DFT results

Ga substituting for Si in plane 3 (site 1, 4 Si neighbors) at the a-Co0.50Si0.50/Si interface, sample 3 by DFT-r2SCAN (remark: the film changed) → excess volume introduced by the dopant -0.151 Å³, residual energy after dopant removal -0.062 eV, absolute residual ΔV after dopant removal 0.53 Å³